## amorphous SiO₂ with 4.1 OH/nm², reaction O-H* + Ru(chd)(CO)3 → O-Ru(CO)3(chd·H)* (Ru(chd)(CO)3 = tricarbonyl(1,3-cyclohexadiene)ruthenium), 1.45 nm² surface unit cell
ωB97M-V//r2SCAN+rVV10 results
remark: not checked against measurements; one patch of a glass that a learned potential made; the slab has a lower form
reaction energy (from the separated reactants to the adsorbed products): -0.72 eV

## the reaction Mo(NH)Br* → Mo(HBr)N* on Mo/N-terminated β-Mo2N(001)
r2SCAN+rVV10//rev-vdW-DF2 results
remark: this method puts whole depositions too far uphill
reaction energy (each species adsorbed separately): 2.54 eV

## dissociation of adsorbed BHF₂ into adsorbed BF₂ and H on Mo(111)
optB88-vdW//rev-vdW-DF2 results
remark: not checked against measurements
reaction energy (each species adsorbed separately): -0.06 eV

## dissociative splitting of N₂(ads) to 2 N(ads) over Si-terminated TaSi₂ (101̄2)
rev-vdW-DF2 results
remark: not checked against measurements; the surface itself rearranges
reaction energy (each species adsorbed separately): -2.38 eV

## amorphous Si₃N₄ with 4.3×10¹⁴ cm⁻² NH₂ and 4.3×10¹⁴ cm⁻² NH, reaction N-[C2H6ClSi]* + HfCl4 → N-HfCl3* + [C2H6ClSi]Cl at a full inhibitor layer of dichlorodimethylsilane (bound by SiMe2Cl2 + H* → SiC2H6Cl* + HCl; 2.6 per nm²), 1.16 nm² surface unit cell
optB88-vdW//r2SCAN+rVV10 results
remark: not checked against measurements; its edge-sharing tetrahedra may be unusually reactive; one patch of a glass that a learned potential made; the slab has a lower form
reaction energy (from the separated reactants to the adsorbed products): 0.39 eV
reaction energy (from the separated reactants to the separated products): 0.74 eV

## dissociation of adsorbed CH₃C(CH)C(CH₂)CH₃ into adsorbed CH₃C(CH)C(CH)CH₃ and H on Ru(101̄1)
r2SCAN+rVV10//rev-vdW-DF2 results
remark: not checked against measurements
reaction energy (each species adsorbed separately): -0.65 eV

## dissociation of adsorbed HCHO into adsorbed HCO and H on Rh(111)
optB88-vdW//rev-vdW-DF2 results
remark: not checked against measurements
reaction energy (each species adsorbed separately): -0.43 eV

## the reaction acac* → CH3C(O)CC(CH3)O* + H* on Ir(211), acac: acetylacetonate
rev-vdW-DF2 results
remark: not checked against measurements
reaction energy (each species adsorbed separately): -0.38 eV

## the reaction cyclo[CCHCH(O)CH2CH2CH]* + O* → cyclo[CCCH2CH2CH(O)CH]* + OH* on W(110)
RPBE//rev-vdW-DF2 results
remark: not checked against measurements
reaction energy (each species adsorbed separately): 0.38 eV

## the reaction CH3CCHC(CH2)O* → CH3CCHCCH2* + O* on Al-terminated θ-CuAl2(001)
r2SCAN+rVV10//rev-vdW-DF2 results
remark: not checked against measurements
reaction energy (each species adsorbed separately): -1.30 eV

## amorphous Al₂O₃ with 7.2 OH/nm², reaction O-H* + SiMe2(nBu)(NMe2) → O-SiMe2(nBu)* + HNMe2 (SiMe2(nBu)(NMe2) = butyl(dimethylamino)dimethylsilane), 2.22 nm² surface unit cell
optB88-vdW//r2SCAN+rVV10 results
remark: not checked against measurements; one patch of a glass that a learned potential made; the slab has a lower form
reaction energy (from the separated reactants to the adsorbed products): -1.78 eV
reaction energy (from the separated reactants to the separated products): -1.29 eV
desorption energy of the gaseous product: 0.49 eV

## the reaction CH2N* → HCN* + H* on Si-terminated HfSi(210) (axes b < c < a)
RPBE//rev-vdW-DF2 results
remark: not checked against measurements
reaction energy (each species adsorbed separately): 0.77 eV

## reaction Ti(N(CH3)2)2(NH3)* → Ti(N(CH3)2)(NH3)* + N(CH3)2* on N/Ti-terminated TiN(100)
optB88-vdW//rev-vdW-DF2 results
remark: this method puts whole depositions too far uphill
reaction energy (each species adsorbed separately): 1.34 eV

## organosilicate glass (SiCOH) with two methyl groups to three Si (modelled as Si27C18O45H54), reaction Si-O + HBr → Si-Br + H-O of one molecule with one Si-O bond, lowest found in a search over such bonds
PBE0-D3(BJ) on r2SCAN+rVV10 geometries results
remark: the same calculation in r2SCAN+rVV10 missed its lab check on reaction energies; the glass is a bond-switching model
reaction energy (from the free gas and the empty glass, negative if favourable): -0.27 eV

## CCHNC(ads) → CHC(ads) + CN(ads) on mixed-terminated (Co/Si) CoSi(100)
r2SCAN+rVV10//rev-vdW-DF2 results
remark: not checked against measurements; the slab's lower magnetic state isn't used
reaction energy (each species adsorbed separately): 0.27 eV

## elementary step cyclo[C(CHCH₃)CHCHCHCH]* ⟶ cyclo[C(CHCH₂)CHCHCHCH]* + H* on the Ru/Si-terminated (110) facet of RuSi in the CsCl structure
r2SCAN+rVV10//rev-vdW-DF2 results
remark: not checked against measurements
reaction energy (each species adsorbed separately): 0.16 eV

## Si(100)-(2×1), with one Cl on each dimer atom, reaction SiH3Me → SiH2Me* + H* (opening one of the surface's Si-Si bonds; SiH3Me = methylsilane), 1.18 nm² cell
HSE06-D3(BJ)//r2SCAN+rVV10 results
remark: not checked against measurements
reaction energy (from the separated reactants to the adsorbed products): 0.67 eV

## clean Cu(111), reaction RuCp2 → C10H9Ru* + H* (by C-H scission; RuCp2 = bis(cyclopentadienyl)ruthenium) at a full inhibitor layer of ethanol (bound by EtOH → C2H5O* + ½ H2; 4.7 per nm²), less one molecule per cell,, 1.48 nm² surface unit cell
r2SCAN+rVV10 results
remark: not checked against measurements; the inhibitors move aside, over an unknown barrier
reaction energy (from the separated reactants to the adsorbed products): -0.11 eV